When orthorhombic Co₃Fe₄Ni (Pmm2) (+2% (010) biaxial strain) is calculated with WC, the magnetic moment is 1.90 μB per atom. When tetragonal F₂Fe (P4₂/mnm) (under uniaxial strain of +2% in the [110] direction) is calculated with PBEsol (remark: not the ground state), the magnetic moment is 1.33 μB per atom. Measurements on F2Fe (amorphous) find a saturation moment per atom of 1.3 μB (film, approximate; saturated at high field, below 21 K, magnetization). We ran PBE+U on Mn4V3PbO12 (R-3) and found that its magnetic moment is 1.05 μB per atom. We ran PBEsol on Heusler FeCo2In (Fm-3m) (+2% uniaxial strain along [111], other dimensions held) and found that its magnetic moment is 1.28 μB per atom.